Computed values

Crystal; Space group; Functional; Result
Ba2AlTaO6; Fm-3m; r2SCAN meta-GGA; formation enthalpy -3.30 eV per atom
CsSnON; Pbca; r2SCAN meta-GGA; total magnetic moment per atom 0.00 μB per atom
NaSi3As3; Pbam; r²SCAN+rVV10; "shear modulus 22 GPa; Young's modulus of elasticity 55 GPa"
MgZn3Si4P8; P-4; r²SCAN+rVV10; volume 19.3 Å^3/atom